compound, space group, case, method, result
Cd3 O8 Sn3 Zn2, P4mm, -, rev-vdW-DF2, E_f -1.1 eV atom⁻¹
Ag2CuSn, P3m1, at 5 GPa, PET-MAD-S 1.6 (machine-learned potential), volume 17 Å^3/atom